Calculated properties

MgV<sub>6</sub>O<sub>15</sub> (space group Cm) was studied in r2SCAN+U, where its average Bader volume of Mg equals 6.0 Å3, its average Bader volume of V equals 6.8 Å3 and its average Bader volume of O equals 14.0 Å3.